Computed values

compound	symmetry	method	calculated smallest direct gap [eV]
Cd₅Rb₂As₄	Cmcm	r²SCAN	0.15
SnB₂O₃F₂	P31m	HSE	6.01
RhGdTe	F-43m	HSE	0.98
Bi₂Y₂O₇	P2₁	HSE	2.39